Calculated properties

crystal	system	method	remark	result
vitreous MgSiO<sub>3</sub>	reaction Si-O + NH3 → Si-NH2 + H-O of one molecule with one Si-O bond, at the bond site of the lowest-energy saddle point identified	r2SCAN on r2SCAN+rVV10 geometries	barely checked against measurements; a learned potential made the glass; probably about 0.2 eV too low, to judge by coupled cluster on molecules; the search is unsure in glasses with a metal; the attacked bond doesn't fully break; a higher saddle may lie on the way; includes the molecule's move from another atom, where it may react more easily	barrier height from the molecule's lowest-energy configuration adjacent to the bond 1.48 eV
Zn_i in amorphous MgAl<sub>2</sub>O<sub>4</sub>	+2 charge state, Fermi level at the middle of the gap, averaged over supercells using the most stable site in each	PBEsol on r2SCAN geometries	not checked against measurements; a learned potential made the glass	solution energy with bulk zinc as the reference state 0.32 eV; solution energy with a gas-phase Zn atom as reference -1.26 eV